DFT results

r²SCANh predicts that AgPS (space group Pnma, No. 62) has a magnetic moment of 0.00 μB/atom.
r²SCAN predicts that GaAcO3 (space group Pm-3m, No. 221) has a magnetic moment of 0.00 μB/atom.
the Boltzmann equation for a metal (r²SCAN, scaled by Ziman's formula, with PBEsol's spin-orbit correction) predicts that Bi3In3Zr10 (space group P-62m, No. 189) has a phonon-limited resistivity at 77 K by Ziman's formula of 16.40 μΩ cm.
r²SCAN gives DyAuIn2 (space group I4/mmm) (remark: 4f levels left out) a calculated band gap of 0.00 eV.